DFT results

According to r2SCAN, Ni6In2C (Fm-3m) has a reflectance at 450 nm of 37 %, a reflectance at 550 nm of 48 %, a reflectance at 633 nm of 51 % and a reflectance at 650 nm of 53 %.